Relaxed structures from a DFT study of SiHCl3 adsorbed on Si-terminated CoSi2(111) precovered with 5.4 Co per nm²

They can include metastable forms and reference structures, such as a clean host or a free molecule. Learned potentials proposed many of the starting structures, and made any amorphous part.

A slab (Cl3Co42HSi73), relaxed in rev-vdW-DF2 with the first 54 atoms held:
119
Lattice="11.3475 0 0 -5.6737 9.8272 0 0 0 30" pbc="T T F"
Si 0 2.184 6
Si 3.783 2.184 6
Si 7.565 2.184 6
Si -1.891 5.46 6
Si 1.891 5.46 6
Si 5.674 5.46 6
Si -3.782 8.735 6
Si 0 8.735 6
Si 3.783 8.735 6
Co 1.891 1.092 6.772
Co 5.674 1.092 6.772
Co 9.456 1.092 6.772
Co 0 4.368 6.772
Co 3.783 4.368 6.772
Co 7.565 4.368 6.772
Co -1.891 7.643 6.772
Co 1.891 7.643 6.772
Co 5.674 7.643 6.772
Si 0 0 7.544
Si 3.783 0 7.544
Si 7.565 0 7.544
Si -1.891 3.276 7.544
Si 1.891 3.276 7.544
Si 5.674 3.276 7.544
Si -3.783 6.552 7.544
Si 0 6.552 7.544
Si 3.783 6.552 7.544
Si 1.891 1.092 9.088
Si 5.674 1.092 9.088
Si 9.456 1.092 9.088
Si 0 4.368 9.088
Si 3.783 4.368 9.088
Si 7.565 4.368 9.088
Si -1.891 7.643 9.088
Si 1.891 7.643 9.088
Si 5.674 7.643 9.088
Co 0 0 9.861
Co 3.783 0 9.861
Co 7.565 0 9.861
Co -1.891 3.276 9.861
Co 1.891 3.276 9.861
Co 5.674 3.276 9.861
Co -3.783 6.552 9.861
Co 0 6.552 9.861
Co 3.783 6.552 9.861
Si 0 2.184 10.633
Si 3.783 2.184 10.633
Si 7.565 2.184 10.633
Si -1.891 5.46 10.633
Si 1.891 5.46 10.633
Si 5.674 5.46 10.633
Si -3.782 8.735 10.633
Si 0 8.735 10.633
Si 3.783 8.735 10.633
Si -1.868 3.262 12.189
Si 1.915 3.253 12.172
Si 5.697 3.262 12.189
Si -3.759 6.538 12.189
Si 0.02 6.534 12.181
Si 3.811 6.535 12.18
Si -5.642 9.818 12.172
Si -1.874 9.817 12.173
Si 1.916 9.819 12.181
Co 1.913 5.428 12.934
Co 0.007 8.731 12.933
Co 3.821 8.732 12.934
Co 0.028 2.168 12.954
Co 3.797 2.167 12.955
Co 7.585 2.173 12.957
Co -1.872 5.447 12.957
Co 5.696 5.447 12.957
Co -3.761 8.731 12.955
Si 7.584 4.357 13.737
Si 1.91 7.633 13.697
Si 1.91 1.081 13.769
Si 5.702 1.087 13.752
Si 9.464 1.089 13.751
Si 0.006 4.362 13.751
Si 3.813 4.361 13.752
Si -1.873 7.621 13.752
Si 5.695 7.62 13.752
Si 0.051 2.155 15.185
Si 3.773 2.156 15.185
Si 1.914 5.473 15.179
Si 0.043 8.711 15.18
Si 3.783 8.709 15.179
Si -3.763 8.757 15.185
Si 7.587 2.144 15.27
Si -1.846 5.461 15.27
Si 5.673 5.46 15.271
Co 7.589 4.354 16.047
Co 1.916 7.629 15.994
Co 1.913 1.079 16.135
Co 5.696 1.057 16.076
Co 9.479 1.055 16.075
Co 0.044 4.367 16.075
Co 3.785 4.366 16.078
Co -1.85 7.642 16.076
Co 5.676 7.642 16.078
Si 7.587 0.017 16.8
Si 5.751 3.296 16.788
Si 9.423 3.295 16.788
Si -0.004 6.524 16.8
Si 3.831 6.524 16.8
Si 7.586 6.475 16.788
Si 1.914 3.273 17.124
Si -5.66 9.809 17.124
Si -1.855 9.806 17.126
Co -0.054 2.215 17.385
Co 3.882 2.212 17.385
Co -3.757 8.635 17.385
Co 1.915 5.492 17.478
Co 0.068 8.696 17.477
Co 3.766 8.699 17.478
Cl 1.911 5.679 19.845
Cl 0.219 8.61 19.844
Cl 3.603 8.609 19.845
Si 1.91 7.633 20.529
H 1.91 7.633 22.007

A slab (Cl3Co42HSi73), relaxed in rev-vdW-DF2 with the first 54 atoms held:
119
Lattice="11.3475 0 0 -5.6737 9.8272 0 0 0 30" pbc="T T F"
Si 0 2.184 6
Si 3.783 2.184 6
Si 7.565 2.184 6
Si -1.891 5.46 6
Si 1.891 5.46 6
Si 5.674 5.46 6
Si -3.782 8.735 6
Si 0 8.735 6
Si 3.783 8.735 6
Co 1.891 1.092 6.772
Co 5.674 1.092 6.772
Co 9.456 1.092 6.772
Co 0 4.368 6.772
Co 3.783 4.368 6.772
Co 7.565 4.368 6.772
Co -1.891 7.643 6.772
Co 1.891 7.643 6.772
Co 5.674 7.643 6.772
Si 0 0 7.544
Si 3.783 0 7.544
Si 7.565 0 7.544
Si -1.891 3.276 7.544
Si 1.891 3.276 7.544
Si 5.674 3.276 7.544
Si -3.783 6.552 7.544
Si 0 6.552 7.544
Si 3.783 6.552 7.544
Si 1.891 1.092 9.088
Si 5.674 1.092 9.088
Si 9.456 1.092 9.088
Si 0 4.368 9.088
Si 3.783 4.368 9.088
Si 7.565 4.368 9.088
Si -1.891 7.643 9.088
Si 1.891 7.643 9.088
Si 5.674 7.643 9.088
Co 0 0 9.861
Co 3.783 0 9.861
Co 7.565 0 9.861
Co -1.891 3.276 9.861
Co 1.891 3.276 9.861
Co 5.674 3.276 9.861
Co -3.783 6.552 9.861
Co 0 6.552 9.861
Co 3.783 6.552 9.861
Si 0 2.184 10.633
Si 3.783 2.184 10.633
Si 7.565 2.184 10.633
Si -1.891 5.46 10.633
Si 1.891 5.46 10.633
Si 5.674 5.46 10.633
Si -3.782 8.735 10.633
Si 0 8.735 10.633
Si 3.783 8.735 10.633
Si -1.867 3.261 12.184
Si 1.911 3.256 12.175
Si 5.698 3.266 12.193
Si -3.762 6.535 12.193
Si 0.02 6.529 12.177
Si 3.808 6.537 12.178
Si -5.647 9.819 12.175
Si -1.877 9.818 12.178
Si 1.92 9.82 12.177
Co 1.913 5.432 12.937
Co 0.017 8.725 12.922
Co 3.817 8.73 12.937
Co 0.021 2.171 12.953
Co 3.793 2.176 12.959
Co 7.594 2.176 12.953
Co -1.87 5.438 12.953
Co 5.688 5.451 12.965
Co -3.771 8.729 12.959
Si 5.7 1.088 13.728
Si 7.578 4.359 13.745
Si -1.875 7.621 13.728
Si 1.907 7.633 13.708
Si 1.908 1.081 13.762
Si 9.462 1.088 13.76
Si 0.006 4.364 13.76
Si 3.812 4.36 13.763
Si 5.695 7.621 13.763
Si 0.027 2.168 15.181
Si 3.776 2.161 15.213
Si 1.91 5.477 15.165
Si 0.045 8.708 15.167
Si 3.776 8.71 15.165
Si -3.766 8.751 15.213
Si 7.594 2.149 15.266
Si -1.847 5.451 15.266
Si 5.67 5.461 15.286
Co 5.702 1.062 16.026
Co -1.852 7.633 16.026
Co 1.903 7.636 16.019
Co 1.896 1.088 16.102
Co 9.473 1.061 16.1
Co 0.035 4.367 16.1
Co 3.782 4.352 16.094
Co 7.583 4.356 16.058
Co 5.687 7.65 16.094
Si 5.738 3.278 16.78
Si 9.421 3.295 16.793
Si 7.595 6.493 16.779
Si 7.565 0.04 16.852
Si -0.035 6.53 16.852
Si 3.846 6.514 16.852
Si -1.866 9.812 16.868
Si 1.936 3.256 17.146
Si -5.636 9.797 17.146
Co -0.039 2.206 17.381
Co 1.904 5.489 17.395
Co 3.762 8.708 17.395
Co 3.891 2.177 17.49
Co -3.723 8.643 17.49
Co 0.034 8.715 17.473
Cl -0.083 8.783 19.846
Cl 3.908 1.901 19.857
Cl -3.476 8.765 19.856
Si -1.782 9.763 20.515
H -1.781 9.762 21.994

A slab (Cl3Co42HSi73), relaxed in rev-vdW-DF2 with the first 54 atoms held:
119
Lattice="11.3475 0 0 -5.6737 9.8272 0 0 0 30" pbc="T T F"
Si 0 2.184 6
Si 3.783 2.184 6
Si 7.565 2.184 6
Si -1.891 5.46 6
Si 1.891 5.46 6
Si 5.674 5.46 6
Si -3.782 8.735 6
Si 0 8.735 6
Si 3.783 8.735 6
Co 1.891 1.092 6.772
Co 5.674 1.092 6.772
Co 9.456 1.092 6.772
Co 0 4.368 6.772
Co 3.783 4.368 6.772
Co 7.565 4.368 6.772
Co -1.891 7.643 6.772
Co 1.891 7.643 6.772
Co 5.674 7.643 6.772
Si 0 0 7.544
Si 3.783 0 7.544
Si 7.565 0 7.544
Si -1.891 3.276 7.544
Si 1.891 3.276 7.544
Si 5.674 3.276 7.544
Si -3.783 6.552 7.544
Si 0 6.552 7.544
Si 3.783 6.552 7.544
Si 1.891 1.092 9.088
Si 5.674 1.092 9.088
Si 9.456 1.092 9.088
Si 0 4.368 9.088
Si 3.783 4.368 9.088
Si 7.565 4.368 9.088
Si -1.891 7.643 9.088
Si 1.891 7.643 9.088
Si 5.674 7.643 9.088
Co 0 0 9.861
Co 3.783 0 9.861
Co 7.565 0 9.861
Co -1.891 3.276 9.861
Co 1.891 3.276 9.861
Co 5.674 3.276 9.861
Co -3.783 6.552 9.861
Co 0 6.552 9.861
Co 3.783 6.552 9.861
Si 0 2.184 10.633
Si 3.783 2.184 10.633
Si 7.565 2.184 10.633
Si -1.891 5.46 10.633
Si 1.891 5.46 10.633
Si 5.674 5.46 10.633
Si -3.782 8.735 10.633
Si 0 8.735 10.633
Si 3.783 8.735 10.633
Si -1.872 3.263 12.193
Si 1.911 3.255 12.176
Si 5.694 3.264 12.189
Si -3.764 6.542 12.186
Si 0.02 6.54 12.179
Si 3.813 6.54 12.178
Si -5.645 9.817 12.173
Si -1.879 9.816 12.172
Si 1.913 9.819 12.177
Co 1.917 5.439 12.929
Co -1.877 5.457 12.949
Co 0.006 8.734 12.936
Co 3.815 8.732 12.932
Co 0.023 2.164 12.961
Co 3.795 2.164 12.955
Co 7.58 2.17 12.96
Co 5.695 5.451 12.958
Co -3.764 8.729 12.96
Si 0.006 4.362 13.727
Si 3.811 4.362 13.748
Si 7.583 4.358 13.738
Si 1.907 7.632 13.706
Si 1.903 1.08 13.771
Si 5.701 1.09 13.758
Si 9.464 1.092 13.755
Si -1.876 7.624 13.758
Si 5.691 7.621 13.762
Si 0.046 2.156 15.221
Si 3.774 2.156 15.181
Si 1.92 5.478 15.178
Si -3.771 8.739 15.192
Si 0.043 8.715 15.164
Si 3.779 8.703 15.159
Si 7.584 2.143 15.273
Si -1.852 5.468 15.258
Si 5.669 5.47 15.271
Co 0.044 4.366 16.024
Co 7.586 4.357 16.049
Co 1.913 7.624 16.016
Co 1.897 1.067 16.127
Co 5.699 1.065 16.093
Co 9.488 1.062 16.079
Co 3.79 4.376 16.07
Co -1.858 7.639 16.095
Co 5.673 7.636 16.103
Si 9.437 3.294 16.738
Si 5.745 3.303 16.789
Si -0.008 6.51 16.806
Si 7.584 6.478 16.786
Si 7.589 0.04 16.855
Si 3.827 6.506 16.865
Si 1.897 3.266 16.986
Si 0.015 0.019 17.162
Si -1.868 9.813 17.152
Co 3.864 2.219 17.371
Co -3.77 8.645 17.399
Co 0.059 8.695 17.393
Co 3.774 8.706 17.387
Co -0.064 2.251 17.512
Co 1.897 5.472 17.492
H -1.125 5.114 19.22
Cl -0.029 2.471 19.874
Cl 1.728 5.37 19.87
Si -0.156 4.53 20.166
Cl -0.675 4.851 22.114

A slab (Cl3Co42HSi73), relaxed in rev-vdW-DF2 with the first 54 atoms held:
119
Lattice="11.3475 0 0 -5.6737 9.8272 0 0 0 30" pbc="T T F"
Si 0 2.184 6
Si 3.783 2.184 6
Si 7.565 2.184 6
Si -1.891 5.46 6
Si 1.891 5.46 6
Si 5.674 5.46 6
Si -3.782 8.735 6
Si 0 8.735 6
Si 3.783 8.735 6
Co 1.891 1.092 6.772
Co 5.674 1.092 6.772
Co 9.456 1.092 6.772
Co 0 4.368 6.772
Co 3.783 4.368 6.772
Co 7.565 4.368 6.772
Co -1.891 7.643 6.772
Co 1.891 7.643 6.772
Co 5.674 7.643 6.772
Si 0 0 7.544
Si 3.783 0 7.544
Si 7.565 0 7.544
Si -1.891 3.276 7.544
Si 1.891 3.276 7.544
Si 5.674 3.276 7.544
Si -3.783 6.552 7.544
Si 0 6.552 7.544
Si 3.783 6.552 7.544
Si 1.891 1.092 9.088
Si 5.674 1.092 9.088
Si 9.456 1.092 9.088
Si 0 4.368 9.088
Si 3.783 4.368 9.088
Si 7.565 4.368 9.088
Si -1.891 7.643 9.088
Si 1.891 7.643 9.088
Si 5.674 7.643 9.088
Co 0 0 9.861
Co 3.783 0 9.861
Co 7.565 0 9.861
Co -1.891 3.276 9.861
Co 1.891 3.276 9.861
Co 5.674 3.276 9.861
Co -3.783 6.552 9.861
Co 0 6.552 9.861
Co 3.783 6.552 9.861
Si 0 2.184 10.633
Si 3.783 2.184 10.633
Si 7.565 2.184 10.633
Si -1.891 5.46 10.633
Si 1.891 5.46 10.633
Si 5.674 5.46 10.633
Si -3.782 8.735 10.633
Si 0 8.735 10.633
Si 3.783 8.735 10.633
Si -1.865 3.265 12.186
Si 1.912 3.256 12.174
Si 5.698 3.266 12.193
Si -3.76 6.54 12.189
Si 0.018 6.531 12.178
Si 3.808 6.537 12.178
Si -5.646 9.822 12.171
Si -1.876 9.821 12.177
Si 1.916 9.818 12.178
Co 1.911 5.433 12.933
Co 0.01 8.724 12.928
Co 3.818 8.731 12.936
Co 0.024 2.172 12.959
Co 3.793 2.175 12.96
Co 7.594 2.174 12.951
Co -1.871 5.447 12.958
Co 5.692 5.453 12.96
Co -3.767 8.735 12.954
Si 5.699 1.088 13.728
Si 7.581 4.358 13.739
Si -1.875 7.622 13.748
Si 1.906 7.636 13.707
Si 1.91 1.089 13.77
Si 9.465 1.091 13.759
Si 0.004 4.365 13.762
Si 3.812 4.36 13.755
Si 5.694 7.62 13.757
Si 0.035 2.17 15.192
Si 3.774 2.159 15.221
Si 1.905 5.479 15.16
Si 0.038 8.704 15.179
Si 3.781 8.708 15.164
Si -3.769 8.757 15.18
Si 7.591 2.147 15.262
Si -1.843 5.459 15.271
Si 5.668 5.463 15.275
Co 5.689 1.055 16.024
Co 7.586 4.356 16.05
Co 1.904 7.636 16.016
Co 1.906 1.1 16.124
Co 9.476 1.064 16.096
Co 0.033 4.373 16.102
Co 3.781 4.355 16.079
Co -1.849 7.633 16.068
Co 5.676 7.638 16.092
Si 5.739 3.283 16.742
Si 7.572 0.033 16.814
Si 9.42 3.296 16.79
Si 7.59 6.478 16.79
Si -0.025 6.536 16.867
Si 3.845 6.511 16.851
Si -1.858 9.825 16.985
Si -5.656 9.816 17.139
Si 1.942 3.254 17.154
Co -0.044 2.222 17.398
Co 1.911 5.484 17.389
Co -3.747 8.65 17.37
Co 3.759 8.704 17.396
Co 3.913 2.205 17.514
Co 0.055 8.722 17.495
H 6.901 1.671 19.255
Cl 4.058 2.061 19.875
Cl -0.008 8.905 19.87
Si 5.893 1.125 20.184
Cl 6.399 1.389 22.144
